Simulation summary

Within r²SCAN on HSE06 geometries, Hf on Al's site next to a vacancy of Al in α-Al2O3 (R-3c) (charge -1, spin 1/2, about C1 symmetry, nucleus: Al with 6 O at 1.83 to 1.96 Å, 1.87 Å from the atom with the most spin) (remark: the isotropic part lacks core polarization) is found to have an isotropic component of the aluminum-27 hyperfine interaction of -22.8 MHz and a ²⁷Al anisotropic hyperfine constant b (A∥ = a + 2b) of 1.00 MHz.
A complex of a Zr substitutional on Al and a Be substitutional on Al in wurtzite aluminium nitride (P6₃mc, no. 186) (charge +1, spin 1/2, about C1 symmetry, nucleus: Al with 4 N at 1.87 to 1.90 Å, 1.89 Å from the atom with the most spin, the higher in isotropic coupling's size of 2 such) was studied in HSE06 (remark: the isotropic part lacks core polarization), where its isotropic component of the aluminum-27 hyperfine interaction equals -27.8 MHz and its ²⁷Al anisotropic hyperfine constant b (A∥ = a + 2b) equals 1.08 MHz.